According to r2SCAN, the Ge_Be defect in wurtzite BeO (P6₃mc, No. 186) (zero net charge) has a distance from Ge to O (the 3 nearest O) of 1.96 Å, a stretching force constant between Ge and O (the 3 nearest O) of 9.8 eV/Å², a distance from Ge to O (the 4th nearest O) of 2.23 Å and a stretching force constant between Ge and O (the 4th nearest O) of 2.6 eV/Å². At the r2SCAN level, the Ge_Sn defect in rutile SnO₂ (zero net charge) shows a distance from Ge to O (the 4 nearest O) of 1.94 Å, a stretching force constant between Ge and O (the 4 nearest O) of 4.6 eV/Å², a distance from Ge to O (the 5th to 6th nearest O) of 1.95 Å and a stretching force constant between Ge and O (the 5th to 6th nearest O) of 3.2 eV/Å².